{"formula": "NbNi2S3", "sg": "P21/m", "xc": "r2SCAN+rVV10", "absorption of a small sphere in water (400 to 700 nm) [μm²/μm³]": 11, "absorption of a small sphere in water (700 to 1350 nm) [μm²/μm³]": 5.6}